Computed values

TM run on CaAgBi (space group Pnma) (remark: doubtful: it includes the strain energy of another functional's geometry) finished: ΔEf = -0.5 eV atom⁻¹
PET-OMat-S (machine-learned potential) run on CoAgCu2 (space group R3m) finished: ΔEf = 0.2 eV atom⁻¹